First-principles data

trigonal ZnSnTeO₆ (P3̄1c); r2SCAN; 5s orbital population per Te atom (occupied states) 0.7; mean energy of the filled tellurium 5s states measured from the valence band edge -9.44 eV; 5p orbital population per Te atom (occupied states) 1.2; mean energy of the filled tellurium 5p states measured from the valence band edge -5.20 eV; 2p orbital population per O atom (occupied states) 5.0; mean energy of the filled oxygen 2p states measured from the valence band edge -2.45 eV